alpha-Al₂O₃, substitutional Na impurity at the Al site (NaAl), charge -1, spin 1/2, about C1 symmetry, nucleus: Al with 6 O at 1.84 to 2.01 Å, 1.87 Å from the atom with the most spin by PBEsol on HSE06 geometries => quadrupole coupling constant CQ(²⁷Al) -2.15 MHz, atomic spin population (Voronoi partitioning) -0.003 electrons
w-AlN, substitutional Ta impurity at the Al site (TaAl), charge +1, spin 1/2, about Cs symmetry, nucleus: Al with 4 N at 1.87 to 1.91 Å, 3.03 Å from the atom with the most spin by PBEsol on HSE06 geometries (remark: the sign means little, as η is near 1) => quadrupole coupling constant CQ(²⁷Al) 4.68 MHz
monoclinic HfO₂ [P2₁/c, #14], substitutional Ta impurity at the Hf site paired with a substitutional Al impurity at the Hf site (TaHf–AlHf), charge -1, spin 1/2, about C1 symmetry, nucleus: Al with 6 O at 1.85 to 2.10 Å, part of the defect, 3.76 Å from the atom with the most spin by PBEsol on HSE06 geometries => quadrupole coupling constant CQ(²⁷Al) -2.82 MHz, atomic spin population (Voronoi partitioning) 0.001 electrons